According to ωB97X-D3(BJ), gaseous AlMe2(SiMe3) (name: dimethyl(trimethylsilyl)aluminium) has a ZPE correction of 4.974 eV.
At the ωB97X-D3(BJ) level, gaseous SeHBr⁻ (doublet, anion of: bromohydridoselenium) shows a ZPE correction of 0.187 eV.
At the ωB97X-D3(BJ) level, gaseous Ge(OH)3⁻ (singlet, anion of: trihydroxogermanium) shows a ZPE correction of 1.081 eV, a smallest harmonic wavenumber of 171 cm-1 and a highest harmonic vibrational frequency of 3850 cm-1.
According to ωB97X-D3(BJ), gaseous Zn(EtCp)2⁻ (doublet, rearranged, anion of: bis(ethylcyclopentadienyl)zinc) has a ZPE correction of 7.565 eV.
At the ωB97X-D3(BJ) level, gaseous TeI⁻ (singlet, anion of: tellurium monoiodide) shows a ZPE correction of 0.013 eV and an ω_harm of 206 cm-1.
According to ωB97X-D3(BJ), gaseous W(CO)(NH3) (name: ammine(carbonyl)tungsten) has a ZPE correction of 1.229 eV, a smallest harmonic wavenumber of 63 cm-1 and a highest harmonic vibrational frequency of 3558 cm-1.
According to ωB97X-D3(BJ), gaseous Hf(tBu)Cl3⁻ (doublet, anion of: (tert-butyl)trichlorohafnium) has a ZPE correction of 3.342 eV.
At the ωB97X-D3(BJ) level, gaseous HfCp(OH) (name: (cyclopentadienyl)(hydroxo)hafnium) shows a ZPE correction of 2.630 eV.
At the ωB97X-D3(BJ) level, gaseous Hf(EtCp)⁻ (triplet, anion of: (ethylcyclopentadienyl)hafnium) (remark: a ground state's spin is unsure) shows a ZPE correction of 3.765 eV.
According to ωB97X-D3(BJ), gaseous AlMe2(nBu)⁻ (doublet, anion of: butyldimethylaluminium) (remark: the ion is at best metastable) has a ZPE correction of 5.205 eV.
According to ωB97X-D3(BJ), gaseous SiCl3(Me-amd)⁻ (doublet, anion of: trichloro(N,N'-dimethylacetamidinato)silane) has a ZPE correction of 3.709 eV.
At the ωB97X-D3(BJ) level, gaseous W(iPr)F5⁻ (doublet, anion of: pentafluoro(isopropyl)tungsten) shows a ZPE correction of 2.814 eV.